Compound & Space group & Case & Functional & Remark & Result \\
\hline
an isolated pair of neutral B and Lu atoms & - & lowest electronic state found, head-on collision, by centre-of-mass energy & scalar-relativistic Hartree-Fock & not checked against measurements & distance of closest approach r0 at E = 1 eV 1.756 Å; distance of closest approach r0 at E = 3 eV 1.627 Å; distance of closest approach r0 at E = 10 eV 1.347 Å; distance of closest approach r0 at E = 30 eV 1.071 Å; distance of closest approach r0 at E = 100 eV 0.823 Å; distance of closest approach r0 at E = 300 eV 0.608 Å \\
gas-phase dissociative electron attachment e⁻ + TaMe5 → TaMe4 + CH3⁻ & - & - & ωB97M-V//ωB97X-D3(BJ) & not checked against measurements; a structure keeps a stray imaginary mode & 0 K thermochemical limit for the reaction 2.30 eV \\
the reaction cyclo[CH(O)CH2CH2CHCHCH2CH2CH]* → cyclo[C(O)CH2CH2CHCHCH2CH2CH]* + H* on Cu(111) & - & - & rev-vdW-DF2 & - & C–H distance in the transition state, breaking bond 1.45 Å; ν_imag of the transition state (magnitude, slab frozen) 878 1/cm; q_ads(TS), net Bader charge -0.75 e; zero-point energy contribution to the forward activation barrier -0.19 eV \\
Pt at the coincidence interface of Mo(001) with TiN(001) & - & substituting on the most open Mo site, one solute atom per 0.79 nm², matched at 8:9 surface cells, rotated by 45°, TiN strained by -0.7% and -0.7% & DFT-r2SCAN & not checked against measurements; an idealized interface, with no sites tried inside the TiN & E_seg vs. substitutional solute in bulk Mo (E_seg < 0: segregation favored) -0.14 eV \\
reduced-density amorphous InGaZnO4 (ρ = 4.75 g cm⁻³) & - & In atom (bonded to 5 O and 1 H; to 6 O without the defect; 2.20 Å from the defect) at interstitial H (charge -1; as H on metal; nearest metals Zn at 1.7 Å, In at 2.2 Å, In at 2.2 Å, Ga at 2.9 Å and In at 3.3 Å) & DFT-r2SCAN & not checked against measurements; a learned potential made the glass; usually not the lowest form at this charge; includes a lasting rearrangement of the glass; without the cell's charged background, about 0.2 eV higher per unit of positive charge; with the core hole its sign may differ & In 1s binding energy shift in the initial-state approximation, relative to the In mean in the pristine film 0.01 eV; initial-state ΔBE(In 1s) vs. the same atom without the defect 0.03 eV \\
the first transition state in the aqueous cleavage of the Ge-Sn bond of GeH3-SnH3 (a cluster model of GeSn) by OH⁻ & - & 3 further explicit waters, etchant at 1 mol/L, direct path with no adduct; at this point: Ge-O forms and Ge-Sn breaks & ωB97M-V/SMD//B3LYP-D4 & - & WBI(Ge–Sn_leaving) 0.77; IAO atomic charge at the Ge centre 0.43 e; IAO charge on the leaving Sn 0.26 e; WBI(Ge–O, forming) 0.28 \\
β-Si3N4 & - & nitrogen-site oxygen (O_N), charge -2, spin 1/2, on the N site with 3 Si at a mean 1.74 Å, about C1 symmetry, nucleus: Si with 4 N at 1.71 to 1.74 Å, 5.1 Å from the atom with the most spin & r2SCAN on HSE06 geometries & this charge is never the stable one; the isotropic part lacks core polarization & ²⁹Si isotropic hyperfine coupling constant -31.5 MHz; ²⁹Si dipolar hyperfine coupling T (A∥ = a_iso + 2T) -1.61 MHz \\
gas-phase ion-pair formation e⁻ + NMe2Pr → CH3NCH2CH2CH3⁺ (rearranged) + CH3⁻ + e⁻ & - & parent molecule: N,N-dimethylpropylamine & PBE0-D3(BJ)//ωB97X-D3(BJ) & not checked against measurements & 0 K thermochemical limit for the reaction 8.35 eV \\
wurtzite GaN & P63mc & Mn on Ga's site, charge +2, spin 1, about C3v symmetry, nucleus: Ga with 4 N at 1.93 to 2.04 Å, 3.21 Å from the atom with the most spin, mean of 3 alike & PBEsol on HSE06 geometries & - & ⁶⁹Ga quadrupole coupling constant 27.9 MHz; spin-up minus spin-down electron count in the atom's Voronoi cell 0.010 electrons \\
clean (110) surface of tungsten & - & surface W atom (bonded to 10 W, and to 2 C of the adsorbate; level with the adsorbate-free surface's top heavy atom) beside the adsorbed product of the step W(CO)6 → W(CO)5* + CO*, coverage 0.88 per nm² & RPBE ΔSCF on r2SCAN+rVV10 geometries & its lab check passed, but had no case like this; the product may have lower forms & W 4f7/2 core-electron binding energy (CEBE) from EF on a scale anchored to one measured line 31.06 eV; XPS chemical shift of W 4f7/2 from the substrate component -0.33 eV \\
appearance of Cl⁺ from gaseous AsOCl under electron impact (co-products: AsO + 2 e⁻) & - & - & B2GP-PLYP-D3(BJ)//ωB97X-D3(BJ) & not checked against measurements & 0 K thermochemical limit for the reaction 16.25 eV \\
OH-terminated amorphous HfO2 (6.7 OH nm⁻²) & - & reaction O-H* + MoCl5 → O-MoCl4* + HCl at a full inhibitor layer of acetylacetone (enol) (bound by Hacac + OH* → C5H7O2* + H2O; 3.3 per nm²), less one molecule per cell,, 1.19 nm² cell & optB88-vdW//r2SCAN+rVV10 & not checked against measurements; one patch of a glass that a learned potential made & energy of the transition state with respect to the separated reactants -0.29 eV; activation barrier from the adsorbed state 0.68 eV; ETS(inhibited) − ETS(uninhibited), each at its best site 1.59 eV; ΔE, separated reactants → adsorbed products -1.35 eV; E(separated products) − E(separated reactants) -1.25 eV \\
monoclinic (P21/c) HfO2 with Zr on 25% of the cation sites, with the dopants filling adjacent cation planes in turn, normal to the polar phase's c axis & - & stress-free, Hf24Zr8O64 cell & r2SCAN+rVV10 & - & monoclinic angle 99.2 degrees; volume per cation 34.44 Å3 \\
hydroxylated anatase TiO2(001) surface (4.7 terminal OH/nm²) & - & C atom (in C5H16NSi, which has no bond to the surface; bonded to 3 H and Si; C-Si 1.85 Å; one of 2 alike) of reacted SiMe3(NMe2) (turned into C5H16NSi (with H from the slab, with no bond to the surface)), coverage 0.78 per nm² & r2SCAN ΔSCF on r2SCAN+rVV10 geometries & its lab check passed, but had no case like this; the real surface's full reconstruction is left out; other products may be lower & C 1s binding energy (referenced to the vacuum level of the adsorbate-free surface, calibrated to one measured line) 290.32 eV \\
amorphous GeS2 & - & one He atom & transition-state theory on r2SCAN on r2SCAN+rVV10 geometries & not checked against measurements; a learned potential made the glass; uncertain by an order of magnitude or more; a real film may be far more permeable; in some cells a lower path may be missing & dilute-gas permeability at 25 °C (log10 of the value in mol/(m s Pa), median of 5 cells) -18.2; dilute-gas permeability at 200 °C (log10 of the value in mol/(m s Pa), median of 5 cells) -16.2; dilute-gas permeability at 400 °C (log10 of the value in mol/(m s Pa), median of 5 cells) -15.2 \\
Re(0001) with 1.0 F/nm² on the terrace & - & etch step *ReF4 + *F → ReF5(g) (the Re is an adatom, and takes F from the terrace), 1.05 nm² cell & rev-vdW-DF2//r2SCAN+rVV10 & not checked against measurements & surface reaction energy before product desorption 0.56 eV; ΔE_rxn with the product adsorbed in its lowest-energy form found 0.24 eV \\